First-principles data

Pt3PbSb2 (Cmcm, #63); SOGGA11; atomic volume: 21.1 Å3/atom
LaTlSeTe (P-6m2, #187); B3LYP; atomic volume: 37.5 Å3/atom
Lu3Zn4Si2 (P-62m, #189); PET-OMAD-S (machine-learned potential); atomic volume: 17.4 Å3/atom
Yb2PdPtSb2 (P-4m2); PBEsol; atomic volume: 23.1 Å3/atom
SnSSe (I212121, #24); r2SCAN; atomic volume: 30.7 Å3/atom
Ti2Nb2WRu3 (P4/mmm, #123); PBEsol; atomic volume: 15.2 Å3/atom
WCrNi6 (Pmm2, #25); PET-OMat-S (machine-learned potential); atomic volume: 11.4 Å3/atom
Sc4Zr2Al2SiC (I4/mmm, #139), -1.2% [100] uniaxial strain; r2SCAN; atomic volume: 20.9 Å3/atom
Rb3K2HgSb2 (R-3m, #166); HSE06; atomic volume: 43.5 Å3/atom
CdMoN2 (P63mc); LDA; atomic volume: 11.5 Å3/atom
AgCu (P4/mmm, #123), -2% [100] uniaxial strain; PET-OMAD-S (machine-learned potential); atomic volume: 14.0 Å3/atom
Ba2Lu2O5 (Ima2), +0.75% biaxial strain in the (100) plane; PBEsol; atomic volume: 17.6 Å3/atom
V6MnCo (Cmmm, #65), at a pressure of 7.5 GPa; MACE-MPA-0 (machine-learned potential); atomic volume: 12.2 Å3/atom
Ge4STe3 (R3m), -0.5% biaxial strain in the (0001) plane; SevenNet-0 (machine-learned potential); atomic volume: 28.0 Å3/atom
FePd6Pt (P4/mmm); PET-OMat-S (machine-learned potential); atomic volume: 15.0 Å3/atom
ScPb2TaO6 (P4/mbm, #127), -3% [100] uniaxial strain; r2SCAN; atomic volume: 13.3 Å3/atom